Simulation summary

r2SCAN predicts that InAg5Ba (space group I-4m2) has a resistivity times mean free path along worst axis of 21.7 ×10⁻¹⁶ Ω m².
r2SCAN+rVV10 shifted to the HSE06 gap predicts that SnCs3PSe7 (space group P-1) has a calculated onset above band gap of 0.08 eV, an onset of direct absorption at 10 per μm of 2.99 eV, a direct absorption at 589 nm of 0.00 per μm and an efficiency of an ideal solar cell 0.5 μm thick by direct absorption of 11.8 %.
r2SCAN+U predicts that CoNiMg14O16 (space group Pmmm) has a formation energy of -2.82 eV per atom.
r2SCAN gives La4Al3O10 (space group I4/mmm) a mean Bader charge (La) of 2.00 e, a mean Bader charge (Al) of 2.59 e and a mean Bader charge (O) of -1.58 e.
r2SCAN predicts that AgMg7 (space group Fm-3m) has a reflectance (450 nm) of 90 %, a reflectance (550 nm) of 89 %, a reflectance (633 nm) of 89 % and a reflectance (650 nm) of 89 %.
r2SCAN shifted to the HSE06 gap predicts that BaLiPO4 (space group P6_3) has an onset of direct absorption at 1 per μm of 7.24 eV, a calculated onset above band gap of 0.78 eV, an onset of direct absorption at 10 per μm of 7.75 eV, a direct absorption at 589 nm of 0.00 per μm and an efficiency of an ideal solar cell 0.5 μm thick by direct absorption of 0.0 %.
r2SCAN+U predicts that RhCrO4 (space group Cmmm) has a log moment slope with log volume of 1.38 and a hydrostatic bulk modulus of 243 GPa.
r2SCAN+U gives ZnMoF6 (space group P-31c) a field gradient Vzz (Zn) of -1.29 ×10²¹ V/m², a field gradient's asymmetry (Zn) of 0.00, a quadrupole coupling size (Zn) of 3.80 MHz, a highest NQR line (Zn) of 1.14 MHz, a field gradient Vzz (Mo) of 16.9 ×10²¹ V/m² and a field gradient's asymmetry (Mo) of 0.00.
r2SCAN+rVV10 gives ZnLa6Sb2 (space group P-62m) a resistivity times mean free path along worst axis of 64.5 ×10⁻¹⁶ Ω m² and a spin polarisation of current of 59 %.
r2SCAN predicts that Ag2SrBaS2F2 (space group P4mm) has a hole mass (in the ab plane) of 0.82 m_e and a hole mass (along c) of 43 m_e.
r2SCAN predicts that Ni2La3P2N3 (space group I4/mmm) has an electrons per atom (filled shells, La 5d) of 1.6, a band centre from the Fermi level (filled shells, La 5d) of -2.97 eV, an electrons per atom (filled shells, La 4f) of 0.2, a band centre from the Fermi level (filled shells, La 4f) of -2.32 eV, an electrons per atom (filled shells, Ni 3d) of 8.9 and a band centre from the Fermi level (filled shells, Ni 3d) of -2.53 eV.
HSE06 gives C13H16N2O2 (space group Cc) a calculated band gap of 4.02 eV.